Calculated properties

Q: What does DFT (r2SCAN) give for a (111)-oriented full-Heusler LiPd2Ge surface?
A: The γ_surf is 1.0 J/m^2.

Q: What does hybrid DFT (HSE06) give for SnMo2O8 in P2/c?
A: The E_form is -1.8 eV/atom.